Simulation summary

Q: What does LDA give for the calcium tetraboride(201) surface in P4/mbm, No. 127?
A: The surface energy per unit area is 2.08 J/m2.